First-principles data

* orthorhombic Bi4S3O4 in Amm2: LAK calculated direct band gap 2.205 eV
* tetragonal In2Te5 (diindium pentatelluride) in I4/m, biaxially strained by -3% in the (001) plane: HLE16 calculated direct band gap 1.383 eV
* ScCuTe2 in P-421m: DFT-r2SCAN calculated direct band gap 0.584 eV
* monoclinic Ga2In3Sc3N8 in P2/m, biaxially strained by -2.4% in the (010) plane: DFT (LDA) calculated direct band gap 1.498 eV